At the DFT (r2SCAN) level, the (001) La₂Ni₂Zn₃Al surface in Cm (Zn termination above LaNi) shows an E_vac − EF of 3.93 eV.
According to DFT (r2SCAN), the (103) SrMg₂InGe surface in I4mm (Mg termination above Ge) has an E_vac − EF of 3.58 eV.
According to DFT (r2SCAN), the (211) Zn₄P₆N₁₂S surface in I4̄3m (a half-occupied layer of N termination above N and 3 Zn) has an E_vac − EF of 6.42 eV.
According to DFT (r2SCAN), the (110) PtSbSe surface in P2₁3 (Se termination above Pt₂SbSe) has an E_vac − EF of 5.05 eV.
According to DFT (r2SCAN), the (101) YSc surface in Pmma (a half-occupied layer of Sc termination above Sc) has an E_vac − EF of 3.17 eV.
At the DFT (r2SCAN) level, the (001) HoRh₂Ge₂ surface in I4/mmm (Ge termination above 2 Rh) shows an E_vac − EF of 4.56 eV.
According to r2SCAN+rVV10, the (110) surface of La2Sb in I4/mmm (ending in LaSb over La) has an E_vac − EF of 3.35 eV.
At the DFT (r2SCAN) level, the (110) V₄Co₅Sb₅ surface in I4̄ (Sb termination above Co) shows an E_vac − EF of 4.47 eV.
According to DFT (r2SCAN), the (110) ordered ScIn₀.₂₅Al₀.₇₅ surface in Pmma (Sc₂InAl termination above Sc₂Al₂) has an E_vac − EF of 3.63 eV.
According to DFT (r2SCAN), the (001) ordered CuGa₀.₅Al₁.₅ surface in P4̄m2 (GaAl termination above Cu) has an E_vac − EF of 4.37 eV.
According to DFT (r2SCAN), the (010) Sc₆Zr₂N surface in C2/c (4 Sc termination above Sc₂Zr₂N) has an E_vac − EF of 3.21 eV.
According to DFT (r2SCAN), the (100) Li₂Nd₂Ge₃ surface in Cmcm (Li₂Nd₂Ge₃ termination above Li₂Nd₂Ge₃) has an E_vac − EF of 3.59 eV.
At the DFT (r2SCAN) level, the (100) WMnB surface in Pnma (B termination above Mn) shows an E_vac − EF of 4.90 eV.
At the DFT (r2SCAN) level, the (001) V₃Zn₂ surface in I4/mmm (Zn termination above V and Zn) shows an E_vac − EF of 4.77 eV.
According to DFT (r2SCAN), the (301) Ni₈Ge surface in I4/mmm (Ni₈Ge termination above Ni₈Ge) has an E_vac − EF of 4.91 eV.
At the DFT (r2SCAN) level, the (0001) BiRu₂O₆ surface in P3̄1m (Bi termination above 3 O) shows an E_vac − EF of 2.69 eV.